PBE gives Ga₂Al₁₀C₃ (#5) a formation energy per atom of 0.29 eV/atom.
r²SCAN predicts that the (0001) surface of Mn3Sn (P63/mmc) (4.3 Å film) has a vacuum work function of 4.23 eV.
r²SCAN+D3(BJ) predicts that a free-standing 2D crystal of In₄Se₃S (#12) (1 layer thick) has a cleavage energy of 0.25 J m-2.
PBEsol predicts that Ru₂YSi₂ (100) (#139) (slab thickness = 4.1 Å) has a vacuum work function of 4.43 eV.
LDA gives Al on the Ge site in half-Heusler PtTiGe (1 out of 8) (remark: doubtful) a M_tot per cell of 0.000 μB and a maximum local spin moment of 0.000 μB.
PBE gives the (110) surface of Hf2Au (I4/mmm) (4.5 Å film) (remark: doubtful: it includes the strain energy of another functional's geometry) an E_surf of 1.82 J m-2.
PBE+D3(BJ) gives 1T-SnSe2 (P-3m1) a calculated maximum gap around the Fermi energy of 0.336 eV and a calculated highest occupied to lowest unoccupied eigenvalue gap of 0.336 eV. In the lab, it shows a band gap of 1.0 eV (n-type).
PBEsol gives a free-standing 2D crystal of NbTaS₂Se₂ (#8) (1 layer thick) a calculated band gap of 0.00 eV.